Within r2SCAN+rVV10, W(NtBu)2(NMe2)2 adsorbed on a free monolayer of WSe2 (coverage 0.66 per nm², intact) is found to have a slab deformation energy of 0.00 eV, a deformation energy of the adsorbate of 0.01 eV, an adsorbate-surface interaction energy relative to the deformed fragments of -0.82 eV and a nonlocal dispersion component of E_ads of -0.70 eV.

Within r2SCAN+rVV10, MoF6 adsorbed on fluorinated anatase TiO2(101), with 5.2 terminal F and 5.2 bridging F per nm² (coverage 0.86 per nm², intact) is found to have a slab deformation energy of 0.00 eV, a deformation energy of the adsorbate of 0.00 eV, an adsorbate-surface interaction energy relative to the deformed fragments of -0.32 eV and a nonlocal dispersion component of E_ads of -0.22 eV.